We ran PBEsol on the Σ5 (310)[001] symmetric tilt grain boundary in CsCl-type NiAl (pulled along its normal at 0 K with the lateral lattice held, 112-site bicrystal 5.7 Å across at its narrowest with boundaries 13 Å apart, 450 eV cutoff, strain counted from the clean bicrystal's length, tension positive) (remark: not fully relaxed) and found that its axial stress at an applied strain of 18% is 14.3 GPa, its axial stress at an applied strain of 21% is 14.2 GPa and its axial stress at an applied strain of 30% is 13.9 GPa.
We ran PBEsol on a perfect crystal of hcp Ru (pulled normal to (20-21) at 0 K with the lateral lattice held and no shear, in its smallest cell, which allows no slip, tension positive) and found that its axial stress at an applied strain of 18% is 51.6 GPa, its axial stress at an applied strain of 21% is 51.8 GPa, its axial stress at an applied strain of 21.75% is 51.6 GPa, its axial stress at an applied strain of 22.5% is 51.3 GPa, its axial stress at an applied strain of 24% is 50.4 GPa and its axial stress at an applied strain of 27% is 47.9 GPa.
We ran r2SCAN on substitutional Se at the Σ5(210)[001] symmetric tilt grain boundary in fcc Cu (one Se atom per 0.14 nm² of boundary, pulled along its normal at 0 K with the lateral lattice held, 30-site bicrystal 3.6 Å across at its narrowest with boundaries 12 Å apart, strain counted from the clean bicrystal's length, tension positive) (remark: not fully relaxed; a rearranged structure's, as it has already given way in part) and found that its axial stress at an applied strain of 22.5% is 9.4 GPa and its axial stress at an applied strain of 24% is 9.6 GPa.
We ran r2SCAN on a perfect crystal of fluorite CoSi2 (pulled normal to (111) at 0 K with the lateral lattice held and no shear, in its smallest cell, which allows no slip, tension positive) and found that its axial stress at an applied strain of 0% is 0.3 GPa, its axial stress at an applied strain of 3% is 9.1 GPa, its axial stress at an applied strain of 6% is 15.9 GPa, its axial stress at an applied strain of 9% is 19.4 GPa, its axial stress at an applied strain of 12% is 21.1 GPa and its axial stress at an applied strain of 15% is 24.8 GPa.
We ran PBEsol on Pb-substituted Σ7 (321)[-111] symmetric tilt GB of fcc Au (one Pb atom per 0.32 nm² of boundary, pulled along its normal at 0 K with the lateral lattice held, 44-site bicrystal 5.1 Å across at its narrowest with boundaries 12 Å apart, strain counted from the clean bicrystal's length, tension positive) and found that its axial stress at an applied strain of 0% is -4.0 GPa, its axial stress at an applied strain of 3% is 1.7 GPa, its axial stress at an applied strain of 6% is 5.9 GPa, its axial stress at an applied strain of 9% is 8.3 GPa and its axial stress at an applied strain of 12% is 9.3 GPa.
When Cd-substituted Σ7 (321)[-111] symmetric tilt GB of fcc Al (one Cd atom per 0.30 nm² of boundary, pulled along its normal at 0 K with the lateral lattice held, 52-site bicrystal 4.9 Å across at its narrowest with boundaries 14 Å apart, strain counted from the clean bicrystal's length, tension positive) is calculated with r2SCAN, the axial stress at an applied strain of 0% is -1.4 GPa, the axial stress at an applied strain of 3% is 2.2 GPa, the axial stress at an applied strain of 6% is 4.6 GPa, the axial stress at an applied strain of 9% is 6.0 GPa, the axial stress at an applied strain of 12% is 6.9 GPa and the axial stress at an applied strain of 12.75% is 6.3 GPa.
We ran r2SCAN on the (112)[1-10] symmetric tilt grain boundary in C11b WSi2 (pulled along its normal at 0 K with the lateral lattice held, 42-site bicrystal 4.5 Å across at its narrowest with boundaries 14 Å apart, 450 eV cutoff, strain counted from the clean bicrystal's length, tension positive) (remark: not fully relaxed) and found that its axial stress at an applied strain of 12% is 15.5 GPa.
We ran r2SCAN on Ga substituting for Ag at the Σ9 (221)[1-10] symmetric tilt grain boundary in fcc Ag (one Ga atom per 0.51 nm² of boundary, pulled along its normal at 0 K with the lateral lattice held, 80-site bicrystal 5.8 Å across at its narrowest with boundaries 14 Å apart, strain counted from the clean bicrystal's length, tension positive) and found that its axial stress at an applied strain of 0% is 0.9 GPa, its axial stress at an applied strain of 3% is 3.8 GPa, its axial stress at an applied strain of 6% is 5.9 GPa and its axial stress at an applied strain of 9% is 7.4 GPa.
We ran PBEsol on the (101)[010] symmetric tilt grain boundary in C11b MoSi2 (pulled along its normal at 0 K with the lateral lattice held, 30-site bicrystal 3.2 Å across at its narrowest with boundaries 15 Å apart, 450 eV cutoff, strain counted from the clean bicrystal's length, tension positive) and found that its axial stress at an applied strain of 0% is 0.4 GPa, its axial stress at an applied strain of 3% is 12.3 GPa, its axial stress at an applied strain of 6% is 22.1 GPa, its axial stress at an applied strain of 9% is 29.7 GPa, its axial stress at an applied strain of 12% is 35.3 GPa and its axial stress at an applied strain of 15% is 38.6 GPa.